Calculated properties

| formula | symmetry | method | result |
|---|---|---|---|
| C6H16F4N2Si | P21 | r2SCAN+rVV10 | linear pressure coefficient of Eg 188 meV/GPa; calculated band-gap deformation potential dE_g/d ln V -2.82 eV; calculated derivative of the smallest direct gap with respect to ln V -3.34 eV; B 15.0 GPa |
| tetragonal Sm2Pd2In | P4/mbm, tetragonal | r2SCAN | small-sphere absorption in water over the 400–700 nm range 18 μm²/μm³; small-sphere absorption in water over the 700–1350 nm range 6.8 μm²/μm³ |